First-principles data

* adsorbed C2H2 on a bare α-Al2O3 (0001) surface, undissociated, 0.73 molecules/nm²: rev-vdW-DF2//r²SCAN+rVV10 energy of adsorption, negative when adsorption is favorable -0.97 eV
* cubic AlRu [Pm-3m], vacancy-mediated migration of Fe, substitutional on the Al site, paired with V_Al: optB86b-vdW on r²SCAN geometries (remark: not checked against measurements; activation energies built on it missed their lab check) migration barrier in all three dimensions 3.74 eV, energy of the highest solute–vacancy exchange transition state above the lowest-energy solute–vacancy pair 3.74 eV
* gaseous As2H4⁻, doublet, anion of: diarsane: ωB97X-D3(BJ) internuclear distance of the As–H bond 1.524 angstrom, As–As separation 3.019 angstrom
* Si(100)-(2×1), with one H on each dimer atom, B atom (in BCl2; bonded to 2 Cl, and to Si of the surface) of the adsorbed product of the step Si-H* + BCl3 → Si-BCl2* + HCl, coverage 0.85 per nm²: r²SCAN+rVV10 (remark: the product may have lower forms) length of the B–Cl bond 1.75 angstrom, adsorbate–surface B–Si bond length 2.00 angstrom, perpendicular height above the outermost heavy atom of the adsorbate-free substrate 1.9 angstrom
* low-density amorphous InGaZnO4 (5.53 g/cm³), O atom (neighbours Ga at 1.87 Å (which has 4 O), Ga at 1.91 Å (3 O), In at 2.12 Å (5 O); 3.0 Å from the defect) at an O vacancy (charge 0; the missing O was bonded to 1 In, 1 Ga and 1 Zn; nearest metals Ga at 1.5 Å, Zn at 1.7 Å, In at 2.1 Å, Ga at 2.8 Å and Ga at 3.3 Å): LAK ΔSCF on r²SCAN geometries (remark: not checked against measurements; a learned potential made the glass) ΔE_B(O 1s) with respect to the pristine-film O average 0.59 eV
* gaseous GeCl3⁻, singlet, anion of: trichlorogermyl radical: ωB97X-D3(BJ) Ge–Cl interatomic distance (central atom to ligand) 2.289 angstrom, Cl–Ge–Cl angle 97 °
* the aqueous equilibrium [Co(H2O)6]²⁺ + C5H5N ⇌ [Co(C5H5N)(H2O)5]²⁺ + H2O, ligand, in any protonation state: pyridine: ωB97M-V/C-PCM//B3LYP-D4 with no outer waters (remark: the same calculation in ωB97M-V/SMD missed its lab check) log10 of the association constant at 25 °C 2.3
* pristine (001) facet of C54-type TiSi2, C atom (bonded to 3 H and In; one of 2 alike) of intact adsorbed InMe3, areal coverage of 0.64 per square nanometer: PBEsol ΔSCF on r²SCAN+rVV10 geometries (remark: its lab check passed, but had no case like this; the thin slab distorts; the surface is metastable, as it has a lower form; at best metastable, as a reacted form is lower) C 1s BE (vs. E_F, one-point calibration to experiment) 283.54 eV
* beta-Si3N4, H–P defect pair (H_i–P_Si), charge -1, spin 1/2, about C1 symmetry, nucleus: N with 2 Si at 1.74 Å and 1 P at 1.76 Å, 1.76 Å from the atom with the most spin: r²SCAN on HSE06 geometries (remark: this charge is never the stable one; in a test radical the isotropic part was over 25% off the all-electron value) a_iso(¹⁴N) 3.57 MHz, ¹⁴N dipolar HFCC A_dip (A∥ = A_iso + 2A_dip) 2.79 MHz
* the aqueous equilibrium [In(H2O)6]³⁺ + C6H15NO3 ⇌ [In(C6H15NO3)(H2O)3]³⁺ + 3 H2O, ligand, in any protonation state: triethanolamine: PBE0-D3(BJ)/SMD//B3LYP-D4 with no outer waters (remark: the same calculation in ωB97M-V/SMD missed its lab check; the method's mean absolute error on like measurements is 8.8 log units) log10 of the association constant at 25 °C 13.3
* reaction Al(CH3CH(CH2)CH3)(EtCp)* → Al(EtCp)* + CH3CH(CH2)CH3* on Al/Ir-terminated IrAl(110): RPBE//rev-vdW-DF2 (remark: a much lower path may exist) reaction barrier measured from the adsorbed reactant 1.46 eV
* an antiparallel bilayer of WSe2 in AbA BaB stacking, sites lettered from the bottom, anions in capitals: rev-vdW-DF2 (remark: not checked against measurements; sensitive to the choice of valence shells) interlayer separation measured between the facing planes of atoms 3.175 angstrom